Relaxed structures from a DFT study of Si on Hf's site next to Ti on Hf's site in HfO2 (P21/c)

They can include metastable forms and reference structures, such as a clean host or a free molecule. Learned potentials proposed many of the starting structures, and made any amorphous part.

A periodic cell (Hf46O96SiTi, charge -2), relaxed in DD-r2SCAN (22% exact exchange):
144
Lattice="-4.2408 10.328 -5.2028 4.2408 10.328 5.2028 11.0645 -5.164 -5.2028" pbc="T T T"
Hf 7.673 7.505 -8.889
O 6.047 6.544 -8.059
O 6.564 3.818 -7.828
O 6.652 9.08 -7.688
O 8.441 1.767 -6.962
O 8.475 6.824 -6.968
O 3.336 6.889 -6.992
Hf 5.117 2.852 -6.718
Hf 5.113 7.891 -6.711
Hf -0.024 7.963 -6.726
Hf 7.282 0.21 -6.294
Hf 2.178 5.378 -6.276
Hf 2.209 10.535 -6.294
Hf 7.283 10.546 -6.289
Si 7.905 5.554 -6.06
O 9.015 -0.861 -6.02
O 3.872 4.308 -6.007
O 9.113 4.432 -6.008
O -1.187 9.47 -6.009
O 3.918 9.455 -6.007
O 9.009 9.458 -6.006
O 10.848 -3.843 -5.36
O 5.724 1.279 -5.337
O 10.821 1.327 -5.313
O 0.596 6.498 -5.308
O 10.853 6.516 -5.309
O 0.631 11.653 -5.318
O 5.723 11.666 -5.32
O 10.815 11.675 -5.306
O 5.582 6.61 -5.172
O 1.112 8.994 -5.094
O 6.248 9.038 -5.092
O 6.1 3.734 -5.031
O 8.094 6.092 -4.497
O 8.031 0.866 -4.407
O 2.881 6.004 -4.381
O -2.174 11.194 -4.402
O 2.926 11.184 -4.395
O 8.039 11.212 -4.405
Hf 4.683 4.967 -4.158
Hf 9.732 -0.222 -4.109
Ti 9.818 4.923 -4.084
Hf -0.461 10.117 -4.123
Hf 4.65 10.108 -4.137
Hf 9.737 10.112 -4.109
Hf 9.761 15.286 -4.09
Hf 6.877 2.391 -3.696
Hf 11.942 2.388 -3.682
Hf 1.756 7.528 -3.683
Hf 6.818 7.532 -3.695
Hf 11.935 7.5 -3.681
Hf 1.755 12.687 -3.684
Hf 6.861 12.705 -3.675
Hf 11.926 12.744 -3.669
O 8.537 -1.679 -3.399
O 3.463 3.465 -3.386
O 8.602 3.468 -3.413
O -1.62 8.609 -3.401
O 3.473 8.603 -3.402
O 8.561 8.619 -3.405
O -1.644 13.76 -3.367
O 3.461 13.771 -3.404
O 8.491 13.84 -3.386
O 10.393 1.247 -2.714
O 5.299 1.26 -2.721
O 0.175 6.426 -2.698
O 5.283 6.406 -2.654
O 10.39 6.393 -2.698
O 10.402 11.539 -2.707
O 0.186 11.581 -2.712
O 5.287 11.576 -2.714
O 5.28 16.748 -2.709
O 5.77 -1.244 -2.495
O 0.669 3.918 -2.487
O 5.784 3.916 -2.463
O 10.909 3.89 -2.478
O 10.88 9.047 -2.491
O 0.677 9.079 -2.493
O 5.776 9.068 -2.5
O 0.678 14.24 -2.475
O 5.749 14.241 -2.484
O 2.505 1.717 -1.805
O 7.603 1.721 -1.788
O 12.704 1.72 -1.799
O 7.604 6.841 -1.837
O 2.481 6.885 -1.78
O 12.706 6.867 -1.803
O 2.484 12.045 -1.792
O 7.61 12.042 -1.802
O 2.487 17.224 -1.786
Hf -0.894 2.788 -1.532
Hf 4.219 2.8 -1.529
Hf 9.312 2.816 -1.539
Hf 9.311 7.93 -1.536
Hf -0.884 7.961 -1.511
Hf 4.21 7.951 -1.515
Hf -0.854 13.142 -1.499
Hf 4.203 13.117 -1.517
Hf 1.329 0.21 -1.098
Hf 1.319 5.373 -1.071
Hf 6.414 5.374 -1.071
Hf 11.522 5.367 -1.083
Hf 1.305 10.531 -1.062
Hf 6.446 10.548 -1.096
Hf 1.323 15.721 -1.06
O 3.03 4.289 -0.782
O 8.128 4.292 -0.787
O 13.248 4.296 -0.798
O 8.134 9.434 -0.803
O 3.047 9.47 -0.811
O 3.038 14.636 -0.808
O 4.846 6.492 -0.085
O 9.942 6.484 -0.108
O 4.872 11.652 -0.123
O 0.236 3.819 0.117
O 5.331 3.832 0.13
O 10.434 3.841 0.111
O 0.262 8.988 0.102
O 5.352 8.99 0.098
O 10.451 8.982 0.1
O 0.246 14.174 0.118
O 5.327 14.157 0.113
O 0.271 19.339 0.063
O 2.049 6.018 0.817
O 7.163 6.035 0.81
O 12.249 6.035 0.792
O 2.078 11.184 0.808
O 7.173 11.193 0.796
O 2.05 16.343 0.825
Hf 3.758 4.939 1.102
Hf 8.882 4.951 1.085
Hf 3.791 10.116 1.069
Hf 8.9 10.12 1.068
Hf 3.763 15.281 1.088
Hf 5.992 7.536 1.522
Hf 11.108 7.531 1.52
Hf 6.015 12.708 1.515
O 2.624 8.602 1.785
O 7.71 8.614 1.796
O 2.608 13.757 1.785
O 4.431 6.41 2.502
O 4.445 11.583 2.469
O 4.921 9.079 2.691
Hf 3.347 7.968 3.682

A periodic cell (Hf46O96SiTi), relaxed in r2SCAN:
144
Lattice="-4.2421 10.3633 -5.2226 4.2421 10.3633 5.2226 11.0983 -5.1817 -5.2226" pbc="T T T"
Hf 7.692 7.551 -8.961
O 6.003 6.717 -8.167
O 6.684 9.155 -7.728
O 6.763 4.46 -7.314
O 8.505 1.74 -7.11
O 8.406 6.714 -7.068
O 3.351 6.925 -7.031
Hf -0.019 7.98 -6.76
Hf 5.174 2.9 -6.675
Hf 5.116 7.965 -6.74
Hf 7.311 0.244 -6.342
Si 7.811 5.343 -6.337
Hf 2.205 5.418 -6.314
Hf 2.212 10.564 -6.306
Hf 7.303 10.588 -6.314
O 9.086 4.329 -6.095
O 9.025 -0.859 -6.046
O 3.885 4.315 -6.006
O -1.196 9.473 -6.023
O 3.924 9.497 -6.004
O 9.022 9.475 -6.026
O 10.883 -3.876 -5.399
O 5.739 1.279 -5.377
O 10.87 1.333 -5.354
O 10.877 11.65 -5.356
O 0.601 6.51 -5.345
O 10.822 6.501 -5.347
O 5.569 6.613 -5.254
O 0.627 11.678 -5.332
O 5.765 11.715 -5.324
O 1.12 9.021 -5.11
O 6.269 9.069 -5.115
O 6.111 3.735 -4.972
O 7.932 5.916 -4.717
O 8.089 0.944 -4.484
O 2.891 6.031 -4.399
O -2.171 11.234 -4.429
O 2.952 11.24 -4.406
O 8.091 11.264 -4.402
Hf 9.755 -0.209 -4.133
Hf 9.791 4.946 -4.114
Hf 4.677 4.985 -4.14
Hf -0.473 10.135 -4.147
Hf 4.677 10.15 -4.139
Hf 9.79 10.177 -4.142
Hf 9.818 15.412 -4.061
Hf 6.833 7.522 -3.775
Hf 6.867 2.358 -3.679
Hf 12.007 2.373 -3.684
Hf 1.778 7.555 -3.709
Hf 11.985 7.557 -3.717
Ti 12.141 12.633 -3.737
Hf 1.763 12.723 -3.699
Hf 6.95 12.77 -3.659
O -1.674 8.585 -3.458
O 8.608 8.588 -3.493
O 8.51 -1.605 -3.401
O 3.46 3.476 -3.382
O 8.584 3.496 -3.406
O 3.477 8.654 -3.402
O -1.67 13.8 -3.365
O 3.465 13.847 -3.397
O 8.709 13.884 -3.338
O 10.418 6.433 -2.761
O 10.529 11.767 -2.783
O 5.305 1.247 -2.732
O 10.419 1.283 -2.731
O 0.187 6.436 -2.736
O 5.302 6.438 -2.686
O 0.181 11.609 -2.725
O 5.356 11.637 -2.731
O 5.296 16.811 -2.743
O 5.778 -1.254 -2.505
O 0.677 3.927 -2.509
O 10.916 3.932 -2.485
O 0.65 9.099 -2.502
O 5.806 9.091 -2.513
O 10.874 9.153 -2.519
O 0.649 14.259 -2.478
O 5.803 14.296 -2.493
O 5.787 3.92 -2.436
O 7.675 6.787 -1.947
O 2.508 1.687 -1.821
O 7.637 1.704 -1.794
O 12.739 1.735 -1.784
O 2.497 6.902 -1.793
O 12.719 6.918 -1.817
O 2.505 12.074 -1.803
O 7.683 12.109 -1.781
O 2.506 17.242 -1.817
Hf -0.86 7.936 -1.559
Hf 9.318 7.973 -1.57
Hf -0.896 2.812 -1.542
Hf 4.223 2.804 -1.52
Hf 9.346 2.806 -1.506
Hf 4.228 7.987 -1.518
Hf -0.916 13.156 -1.518
Hf 4.226 13.176 -1.526
Hf 1.345 0.208 -1.092
Hf 1.335 5.39 -1.087
Hf 6.439 5.393 -1.085
Hf 11.579 5.398 -1.071
Hf 1.32 10.578 -1.095
Hf 6.461 10.599 -1.108
Hf 1.308 15.749 -1.119
O 3.021 4.275 -0.769
O 8.158 4.284 -0.778
O 13.32 4.337 -0.762
O 8.13 9.439 -0.827
O 3.021 9.479 -0.795
O 3.031 14.669 -0.785
O 4.86 6.504 -0.102
O 9.982 6.51 -0.146
O 4.873 11.689 -0.136
O 0.219 3.838 0.096
O 5.345 3.84 0.145
O 10.509 3.856 0.134
O 0.213 9.028 0.133
O 5.347 9.03 0.122
O 10.469 9.026 0.086
O 0.244 14.193 0.099
O 5.346 14.201 0.112
O 0.256 19.302 0.305
O 2.059 6.035 0.822
O 7.205 6.087 0.775
O 12.292 6.064 0.802
O 2.054 11.238 0.797
O 7.196 11.231 0.782
O 2.056 16.454 0.808
Hf 3.769 4.939 1.109
Hf 8.913 4.967 1.085
Hf 3.781 10.141 1.093
Hf 8.91 10.13 1.068
Hf 3.82 15.311 1.08
Hf 5.995 7.547 1.524
Hf 11.122 7.577 1.512
Hf 6.025 12.727 1.512
O 2.612 8.65 1.836
O 7.702 8.654 1.806
O 2.592 13.848 1.798
O 4.431 6.418 2.496
O 4.434 11.62 2.467
O 4.912 9.087 2.779
Hf 3.357 7.991 3.773

A periodic cell (Hf46O96SiTi, charge -1, net moment 1 μB), relaxed in r2SCAN:
144
Lattice="-4.2421 10.3633 -5.2226 4.2421 10.3633 5.2226 11.0983 -5.1817 -5.2226" pbc="T T T"
Hf 7.741 7.537 -8.91
O 6.125 6.469 -7.969
O 6.663 3.925 -7.761
O 6.665 9.106 -7.713
O 8.506 1.646 -7.098
O 3.381 6.906 -7.01
O 8.449 6.894 -7.029
Hf 5.117 2.845 -6.748
Hf -0.023 7.99 -6.735
Hf 5.126 7.964 -6.736
Ti 7.257 5.423 -6.39
Hf 7.301 0.204 -6.322
Hf 2.191 5.405 -6.294
Hf 2.229 10.595 -6.319
Hf 7.308 10.579 -6.311
O 8.78 4.138 -6.079
O 9.025 -0.878 -6.015
O 3.905 4.326 -6.028
O -1.19 9.503 -6.044
O 3.932 9.487 -6.024
O 9.019 9.5 -6.023
O 10.942 6.644 -5.406
O 0.642 11.698 -5.358
O 10.871 -3.841 -5.339
O 5.743 1.319 -5.343
O 10.881 1.417 -5.333
O 0.625 6.523 -5.319
O 5.847 6.493 -5.326
O 5.745 11.706 -5.336
O 10.836 11.72 -5.338
O 6.203 3.819 -5.107
O 1.118 9.038 -5.074
O 6.245 9.005 -5.101
O 10.87 4.035 -4.909
Si 9.267 4.587 -4.564
O 8.273 5.904 -4.451
O 8.075 0.906 -4.449
O 2.957 6.076 -4.416
O -2.16 11.236 -4.433
O 8.043 11.232 -4.407
O 2.965 11.254 -4.44
Hf 4.683 4.96 -4.152
Hf 9.765 -0.229 -4.125
Hf -0.461 10.148 -4.136
Hf 4.678 10.13 -4.137
Hf 9.775 10.152 -4.126
Hf 9.775 15.336 -4.133
Hf 6.849 2.356 -3.726
Hf 1.762 7.549 -3.685
Hf 6.961 7.485 -3.727
Hf 11.931 7.509 -3.694
Hf 1.754 12.736 -3.712
Hf 6.878 12.74 -3.679
Hf 11.963 12.748 -3.723
Hf 11.915 2.44 -3.638
O 8.659 3.506 -3.486
O 8.628 8.598 -3.451
O 8.583 -1.696 -3.395
O 3.49 3.466 -3.423
O -1.633 8.639 -3.436
O 3.464 8.671 -3.399
O -1.647 13.825 -3.435
O 3.466 13.823 -3.403
O 8.575 13.846 -3.407
O 0.188 11.612 -2.76
O 10.399 1.24 -2.723
O 5.31 1.258 -2.746
O 0.178 6.435 -2.716
O 5.328 6.431 -2.744
O 5.308 11.602 -2.722
O 10.405 11.635 -2.728
O 5.304 16.799 -2.698
O 10.484 6.482 -2.619
O 5.788 -1.254 -2.482
O 0.686 3.929 -2.493
O 5.81 3.918 -2.501
O 5.827 9.073 -2.519
O 10.905 9.126 -2.494
O 0.669 14.28 -2.497
O 5.776 14.284 -2.461
O 0.649 9.09 -2.392
O 11.011 3.782 -2.287
O 7.64 1.73 -1.857
O 2.514 1.728 -1.808
O 12.748 1.683 -1.824
O 2.519 6.884 -1.819
O 7.636 6.871 -1.832
O 12.801 6.85 -1.817
O 2.509 12.052 -1.827
O 7.623 12.097 -1.788
O 2.504 17.264 -1.811
Hf -0.93 7.942 -1.56
Hf -0.897 2.808 -1.534
Hf 4.224 2.816 -1.526
Hf 9.371 2.836 -1.491
Hf 9.381 7.928 -1.534
Hf 4.227 7.998 -1.529
Hf -0.924 13.176 -1.519
Hf 4.218 13.164 -1.514
Hf 1.324 0.221 -1.099
Hf 1.328 5.41 -1.065
Hf 6.438 5.392 -1.089
Hf 11.536 5.398 -1.102
Hf 1.291 10.645 -1.063
Hf 6.465 10.567 -1.099
Hf 1.309 15.755 -1.086
O 3.043 4.32 -0.81
O 8.148 4.301 -0.797
O 13.286 4.307 -0.786
O 2.983 9.443 -0.769
O 8.175 9.483 -0.822
O 3.034 14.662 -0.805
O 4.864 6.52 -0.124
O 9.958 6.505 -0.063
O 4.871 11.689 -0.12
O 0.238 3.87 0.126
O 5.349 3.852 0.111
O 5.353 9.03 0.096
O 10.488 9.013 0.12
O 5.347 14.212 0.127
O 0.238 14.274 0.135
O 0.265 19.405 0.09
O 10.436 3.857 0.189
O 2.052 6.079 0.818
O 7.171 6.053 0.801
O 12.296 6.067 0.807
O 2.082 11.239 0.8
O 7.182 11.22 0.808
O 2.072 16.436 0.778
Hf 3.757 4.977 1.093
Hf 8.891 4.966 1.116
Hf 3.779 10.144 1.08
Hf 8.899 10.127 1.075
Hf 3.759 15.312 1.096
Hf 11.122 7.546 1.539
Hf 5.999 7.551 1.52
Hf 6.009 12.738 1.52
O 7.725 8.63 1.799
O 2.563 8.669 1.811
O 2.587 13.83 1.812
O 4.432 6.439 2.493
O 4.451 11.619 2.488
O 4.91 9.105 2.706
Hf 3.336 8.002 3.693

A periodic cell (Hf46O96SiTi, charge -2), relaxed in r2SCAN:
144
Lattice="-4.2421 10.3633 -5.2226 4.2421 10.3633 5.2226 11.0983 -5.1817 -5.2226" pbc="T T T"
Hf 7.703 7.526 -8.924
O 6.071 6.563 -8.088
O 6.599 3.837 -7.849
O 6.683 9.111 -7.715
O 8.472 1.774 -6.987
O 8.503 6.848 -6.993
O 3.357 6.913 -7.017
Hf 5.141 2.866 -6.742
Hf 5.14 7.921 -6.735
Hf -0.012 7.995 -6.749
Hf 7.307 0.216 -6.32
Hf 2.192 5.401 -6.302
Hf 2.223 10.576 -6.32
Hf 7.307 10.586 -6.315
Si 7.924 5.572 -6.081
O 9.043 -0.863 -6.045
O 3.891 4.323 -6.033
O 9.142 4.443 -6.027
O -1.182 9.503 -6.034
O 3.936 9.487 -6.034
O 9.038 9.492 -6.031
O 10.876 -3.856 -5.383
O 5.744 1.287 -5.358
O 10.851 1.332 -5.335
O 0.603 6.521 -5.331
O 10.88 6.539 -5.332
O 0.638 11.694 -5.341
O 5.742 11.706 -5.343
O 10.845 11.717 -5.328
O 5.606 6.626 -5.198
O 6.132 3.752 -5.052
O 1.126 9.024 -5.111
O 6.274 9.067 -5.11
O 8.12 6.109 -4.506
O 8.058 0.869 -4.421
O 2.898 6.026 -4.396
O -2.172 11.232 -4.416
O 2.942 11.222 -4.41
O 8.066 11.25 -4.419
Hf 4.703 4.979 -4.171
Hf 4.669 10.137 -4.152
Hf 9.762 -0.229 -4.123
Ti 9.85 4.933 -4.099
Hf -0.454 10.147 -4.137
Hf 9.768 10.141 -4.124
Hf 9.791 15.335 -4.105
Hf 6.899 2.394 -3.712
Hf 11.973 2.391 -3.698
Hf 1.765 7.548 -3.699
Hf 11.964 7.518 -3.697
Hf 6.838 7.552 -3.709
Hf 1.764 12.725 -3.699
Hf 6.882 12.743 -3.691
Hf 11.956 12.784 -3.684
O 8.561 -1.687 -3.416
O 3.475 3.476 -3.403
O 8.627 3.482 -3.428
O -1.621 8.64 -3.415
O 3.485 8.631 -3.419
O 8.585 8.648 -3.42
O -1.645 13.807 -3.382
O 3.473 13.818 -3.42
O 8.517 13.886 -3.402
O 5.313 1.264 -2.734
O 10.417 1.25 -2.727
O 0.176 6.447 -2.71
O 5.294 6.427 -2.667
O 10.41 6.415 -2.71
O 0.187 11.62 -2.725
O 5.3 11.615 -2.728
O 10.426 11.579 -2.719
O 5.293 16.805 -2.721
O 5.79 -1.247 -2.502
O 0.678 3.932 -2.494
O 5.805 3.93 -2.471
O 10.941 3.904 -2.487
O 0.686 9.111 -2.501
O 5.797 9.1 -2.508
O 10.913 9.078 -2.498
O 0.686 14.289 -2.482
O 5.771 14.291 -2.491
O 2.515 1.724 -1.809
O 7.624 1.729 -1.793
O 12.737 1.726 -1.803
O 2.492 6.909 -1.785
O 7.624 6.868 -1.839
O 12.739 6.889 -1.809
O 2.495 12.086 -1.797
O 7.631 12.085 -1.806
O 2.497 17.283 -1.791
Hf -0.893 2.803 -1.537
Hf 4.233 2.814 -1.533
Hf 9.337 2.83 -1.542
Hf -0.881 7.992 -1.516
Hf 4.224 7.984 -1.519
Hf 9.337 7.964 -1.54
Hf -0.853 13.191 -1.504
Hf 4.217 13.167 -1.521
Hf 1.331 0.216 -1.104
Hf 1.322 5.396 -1.076
Hf 6.429 5.398 -1.076
Hf 11.548 5.39 -1.09
Hf 1.307 10.572 -1.068
Hf 6.461 10.59 -1.102
Hf 1.326 15.78 -1.065
O 3.037 4.305 -0.788
O 8.146 4.309 -0.793
O 13.277 4.311 -0.803
O 3.055 9.503 -0.818
O 8.153 9.469 -0.809
O 3.044 14.686 -0.814
O 4.854 6.515 -0.088
O 9.961 6.508 -0.111
O 4.881 11.693 -0.126
O 0.239 3.831 0.119
O 5.347 3.845 0.133
O 10.461 3.854 0.113
O 0.27 9.019 0.102
O 5.368 9.02 0.101
O 10.478 9.013 0.103
O 0.25 14.221 0.121
O 5.343 14.205 0.116
O 0.275 19.406 0.067
O 2.054 6.038 0.823
O 7.179 6.055 0.816
O 12.277 6.054 0.798
O 2.084 11.223 0.812
O 7.19 11.232 0.801
O 2.055 16.4 0.831
Hf 3.766 4.95 1.109
Hf 8.902 4.964 1.091
Hf 3.799 10.146 1.074
Hf 8.92 10.151 1.074
Hf 3.77 15.328 1.093
Hf 6.001 7.557 1.527
Hf 11.129 7.552 1.524
Hf 6.025 12.747 1.519
O 2.624 8.632 1.789
O 7.724 8.643 1.8
O 2.608 13.803 1.789
O 4.433 6.431 2.51
O 4.448 11.622 2.476
O 4.931 9.111 2.704
Hf 3.35 8 3.698
